Ba4As (R-3m), La substituting for Ba (12-fold site), 1 in 28 by r²SCAN -> substitution energy 1.18 eV
In2Sc3YN6 (C2), C-for-N substitution (C_N) (site 1 of 3), 1 in 18 by SevenNet-l3i5 (machine-learned potential) -> substitution energy 2.32 eV
Cu2GeSe3 (P31m), Si-for-Ge substitution (Si_Ge), 1 in 6 by GGA-PBEsol -> substitution energy -0.30 eV
Ca2Ru2O7 (I41/amd), Ga substituting for Ca, 1 in 8 by r²SCAN -> substitution energy 1.34 eV
Zr3Zn3N (Fd-3m), Cd substituting for Zr, 1 in 12 by HSE -> substitution energy 2.15 eV
D019 Ga3Pu, Al-for-Ga substitution (Al_Ga), 1 in 18 by PET-OMat-S (machine-learned potential) (remark: not the ground state) -> substitution energy 0.10 eV
Ga2Sc5Te (Fmmm), Zn-for-Ga substitution (Zn_Ga), 1 in 8 by SevenNet-0 (machine-learned potential) -> substitution energy 0.69 eV
ordered SrZn2In0.5Al1.5 (C222), Ga-for-Zn substitution (Ga_Zn) (site 2 of 3), 1 in 12 by GGA-PBEsol -> substitution energy -0.39 eV
TcV (Pm-3m), Fe-for-Tc substitution (Fe_Tc), 1 in 16 by PET-OMat-S (machine-learned potential) -> substitution energy 0.53 eV
IrFeCaP2 (I-4m2), S-for-P substitution (S_P), 1 in 10 by GGA-PBEsol (remark: doubtful: it relaxed to a cell whose proportions differ from the given one's by over 8%) -> substitution energy 0.93 eV
PtSnNbS6 (P3m1), Al-for-Pt substitution (Al_Pt), 1 in 4 by r2SCAN+rVV10 -> substitution energy -1.23 eV
Pt8W (I4/mmm), Ag-for-Pt substitution (Ag_Pt) (next to 10 Pt and 2 W), 1 in 24 by HSE -> substitution energy 0.68 eV
Pt2B (P63/mmc), F substituting for B, 1 in 8 by GGA-PBEsol -> substitution energy 1.33 eV
B1 AgBr, I-for-Br substitution (I_Br), 1 in 16 by MACE-MPA-0 (machine-learned potential) -> substitution energy 0.27 eV
GaZnAg (I4mm), In-for-Zn substitution (In_Zn), 1 in 9 by PET-MAD-S 1.6 (machine-learned potential) -> substitution energy 0.32 eV
Ra3Mg2Sb4 (C2/m), Sn substituting for Sb (3-fold site), 1 in 16 by r²SCAN -> substitution energy 1.77 eV
InGa6As7 (Cm), P substituting for As (site 5 of 7), 1 in 21 by HSE (remark: doubtful: it includes the strain energy of another functional's geometry) -> substitution energy 0.02 eV
KCu2NbSe4 (Pm), Te substituting for Se (next to 1 Cu and 1 Nb), 1 in 16 by HSE -> substitution energy 0.62 eV
Au2Sr2Ge3 (P21/m), As-for-Ge substitution (As_Ge) (9-fold site), 1 in 12 by HSE -> substitution energy -0.63 eV
Bi4Sb2Se4Te5 (P1), P-for-Sb substitution (P_Sb) (next to 4 Se and 2 Te), 1 in 4 by rVV10 -> substitution energy 0.85 eV
SnZnBa2 (P21/m), Sb-for-Sn substitution (Sb_Sn), 1 in 8 by HSE (remark: doubtful: it includes the strain energy of another functional's geometry) -> substitution energy -0.90 eV
SnKH (P-1), As-for-Sn substitution (As_Sn), 1 in 12 by r2SCAN+D3(BJ) -> substitution energy 0.30 eV
Y3AuZn2 (P-3m1), Ag substituting for Au, 1 in 6 by r2SCAN+rVV10 -> substitution energy 1.18 eV
Ti2NbMoSe8 (P1), Sb substituting for Se (site 1 of 4), 1 in 32 by rVV10 -> substitution energy 1.73 eV